{"compound": "ordered GaSe₀.₅S₀.₅", "space_group": "R3m", "system": "freestanding sheet, 2 layers", "method": "r2SCAN+D3(BJ)", "remark": "doubtful", "ionization energy [eV]": 6.16}
{"compound": "Mo₂W (001) surface", "space_group": "Cmcm", "system": "8.9 Å film", "method": "GGA-PBEsol", "surface energy [J/m²]": 3.29}
{"compound": "Ta₃B₄ (010) surface", "space_group": "Immm", "system": "6.5 Å film", "method": "PET-MAD-S 1.6 (machine-learned potential)", "surface energy [J/m²]": 3.86}
{"compound": "Sn₃TiS₈", "space_group": "R3̄m", "method": "GGA-PBE", "elastic constant C13 [GPa]": 20.38, "elastic constant C33 [GPa]": 84.44, "elastic constant C44 [GPa]": 23.68}
{"compound": "ordered Sn₀.₂₅Si₀.₇₅O₂", "space_group": "C2", "method": "GGA-PBEsol", "mean distance from Si to its 4 nearest neighbours [Å]": 1.624}
{"compound": "chalcopyrite AgGaS2", "space_group": "I-42d", "system": "(110) surface, 10.0 Å film", "method": "revPBE", "remark": "doubtful: it includes the strain energy of another functional's geometry", "surface energy [J/m²]": 0.22}
{"compound": "boron antimonide (BSb)", "space_group": "Fmm2", "system": "freestanding sheet, 1 layer", "method": "DFT-LDA", "electron affinity [eV]": 4.44}
{"compound": "AlGa₂InO₆", "space_group": "R3", "method": "HSE06@PBE", "calculated widest gap near the Fermi level [eV]": 4.343, "calculated gap between filled and empty levels [eV]": 4.343}
{"compound": "GaAlAg₂Te₄", "space_group": "I4̄", "system": "neutral Al interstitial (Alᵢ), 32-atom cell, from the pure elements", "method": "PET-OMAD-S+D3(BJ) (machine-learned potential)", "formation energy [eV]": 0.78}
{"compound": "Al₂BiLuO₆", "space_group": "R3", "method": "GGA-PBE", "density [g/cm³]": 8.153, "mean distance to the nearest neighbour [Å]": 1.986, "lattice constant a [Å]": 5.342, "lattice constant c [Å]": 13.20, "mean distance from Bi to its 6 nearest neighbours [Å]": 2.410, "mean distance from Lu to its 6 nearest neighbours [Å]": 2.312}
{"compound": "α-titanium trichloride", "system": "freestanding sheet, 1 layer", "method": "PBE+D3(BJ)", "mean distance to the nearest neighbour [Å]": 2.415, "height between the outermost atoms [Å]": 2.830, "lattice constant a [Å]": 5.949}
{"compound": "MnSc₂S₃", "space_group": "Immm", "method": "GGA-PBEsol", "remark": "not the ground state", "density [g/cm³]": 3.973, "mean distance to the nearest neighbour [Å]": 2.537, "lattice constant a [Å]": 3.611, "lattice constant b [Å]": 5.123, "lattice constant c [Å]": 10.89, "mean distance from Sc to its 6 nearest neighbours [Å]": 2.571}
{"compound": "ordered WSe₁.₅S₀.₅", "space_group": "Cm", "system": "freestanding sheet, 2 layers", "method": "vdW-DF", "remark": "doubtful", "ionization energy [eV]": 4.95}
{"compound": "fcc iridium (110) surface", "space_group": "Fm3̄m", "system": "16.3 Å film", "method": "PBEsol+SOC", "density of states within about 0.2 eV of the Fermi level [states/eV per atom]": 1.162}
{"compound": "zinc-blende indium phosphide", "space_group": "F4̄3m", "system": "In-site Hg (Hg_In), 1 in 16", "method": "revPBE+D3(BJ)", "remark": "doubtful: it includes the strain energy of another functional's geometry", "substitution energy [eV]": 1.52}
{"compound": "ZnMgSiO₄", "space_group": "Imma", "method": "SevenNet-0 (machine-learned potential)", "shear modulus (Hill average) [GPa]": 88.97, "Young's modulus (Hill average) [GPa]": 229.2, "Poisson's ratio (Hill average)": 0.288, "longitudinal speed of sound in a polycrystal [km/s]": 8.270, "transverse speed of sound in a polycrystal [km/s]": 4.514, "elastic Debye temperature [K]": 698.6}
{"compound": "SnGe3", "space_group": "P63mc", "system": "neutral Ge vacancy (next to 4 Ge), 32-atom cell, Sn-rich", "method": "SevenNet-0 (machine-learned potential)", "formation energy [eV]": 0.69}
{"compound": "ZnSiPAs", "space_group": "R3m", "system": "neutral As-on-Zn antisite, 28-atom cell, from the pure elements", "method": "PET-OMat-S (machine-learned potential)", "formation energy [eV]": 1.95}
{"compound": "ZrPt2Se6", "space_group": "P-3m1", "method": "r2SCAN+D3(BJ)", "density of states within about 0.4 eV of the Fermi level [states/eV per atom]": 0.127}
{"compound": "NbTiHfN₃ (010) surface", "space_group": "Imm2", "system": "4.4 Å film", "method": "GGA-PBE", "work function [eV]": 2.76}
{"compound": "molybdenum monocarbide (MoC)", "space_group": "F4̄3m", "method": "GGA-PBE", "calculated band gap [eV]": 0.00, "measured": "MoC (phase not stated): band gap 0 eV (a metal, no gap)"}
{"compound": "Cd3S2Se", "space_group": "P3m1", "method": "DFT-LDA", "calculated widest gap near the Fermi level [eV]": 0.380, "calculated gap between filled and empty levels [eV]": 0.380}
{"compound": "MgZnSSe", "space_group": "P3m1", "method": "SevenNet-0 (machine-learned potential)", "bulk modulus [GPa]": 54}
{"compound": "β-tin (001) surface", "system": "8.7 Å film", "method": "r²SCAN", "surface energy [J/m²]": 0.61, "measured": "Sn (I41/amd): mean surface energy 0.68 J/m² (solid at melting point)"}
{"compound": "half-Heusler MnCoSb", "space_group": "F-43m", "system": "Cu substituting for Co, 1 in 8", "method": "GGA-PBE", "lattice constant a [Å]": 5.848, "mean distance from the doped site to its 8 nearest neighbours [Å]": 2.586, "change in volume per atom [%]": 1.494}
{"compound": "Co4GeSi3", "space_group": "R3", "system": "neutral Ge vacancy, 32-atom cell, from the pure elements", "method": "WC", "remark": "doubtful: it includes the strain energy of another functional's geometry", "formation energy [eV]": 1.78}
{"compound": "ordered Sn₀.₂Si₀.₈C", "space_group": "R3m", "system": "C-site N (N_C) (site 3 of 5), 6.67% N", "method": "PBE+D2", "remark": "doubtful", "net spin moment of the cell [μB]": 0.250, "largest spin moment on one atom [μB]": 0.015}
{"compound": "NaAgLi2H8N4", "space_group": "C2", "method": "GGA-PBE", "electron effective mass [electron masses]": 0.74}
{"compound": "InAl₃AsSb₃ (112̄0) surface", "space_group": "R3m", "system": "17.3 Å film", "method": "GGA-PBEsol", "ionization energy [eV]": 4.71}
{"compound": "Fe₂BaPAs (100) surface", "space_group": "I4mm", "system": "3.8 Å film", "method": "r²SCAN", "magnetic moment [μB per atom]": 1.00}
{"compound": "InGaAsSb", "space_group": "R3m", "system": "As-site Se (Se_As), 1 in 7", "method": "GGA-PBE", "density of states within about 0.4 eV of the Fermi level [states/eV per atom]": 0.157}
{"compound": "CSi₃", "space_group": "R3m", "system": "Si-site P (P_Si) (next to 1 C), 1 in 21", "method": "GFN1-xTB (tight binding)", "density of states within about 0.4 eV of the Fermi level [states/eV per atom]": 0.150}